Calculated properties

| crystal | space group | case | method | result |
|---|---|---|---|---|
| tetragonal Pb2TiNbO6 | P4/mmm | - | GGA-PBEsol | volume 12.6 Å³/atom |
| orthorhombic RuFeCSe | Pmn2_1 | on the lattice of RuFeCS | GGA-PBEsol | calculated bandgap 0.00 eV |